First-principles data

When orthorhombic Cu₂O(SO₄) (copper oxysulfate) (space group Fddd) is calculated with r2SCAN+U, the formation energy ΔE_cp relative to the most competing phases is 41 meV/atom. When orthorhombic VTiZrO₆ (space group Pca2₁) is calculated with r2SCAN+U, the formation energy ΔE_cp relative to the most competing phases is 5 meV/atom. When tetragonal AlInMg₂Dy₂La₂ (space group P-4m2) is calculated with r²SCAN, the formation energy ΔE_cp relative to the most competing phases is 21 meV/atom and the density of states at the Fermi level is 0.67 per eV per atom. When monoclinic ZnPdIrRuNiY (space group Cm) is calculated with r²SCAN, the formation energy ΔE_cp relative to the most competing phases is 82 meV/atom, the cohesive energy per atom is 5.09 eV per atom and the density of states at the Fermi level is 0.58 per eV per atom. When triclinic Al₄Fe₁₆Ge₃O₃₂ (space group P1) is calculated with r²SCAN, the formation energy ΔE_cp relative to the most competing phases is 48 meV/atom. When trigonal Pt₂CoTe₄ (space group P3m1) is calculated with r2SCAN+rVV10, the formation energy ΔE_cp relative to the most competing phases is 24 meV/atom and the cohesive energy per atom is 4.23 eV per atom. We ran r²SCAN on cubic NbAgF₆ (space group Fm-3m) and found that its formation energy ΔE_cp relative to the most competing phases is 16 meV/atom. We ran r²SCAN on monoclinic Cr₃AlFe₅Ni₃O₁₅N (space group Cm) and found that its formation energy ΔE_cp relative to the most competing phases is 23 meV/atom.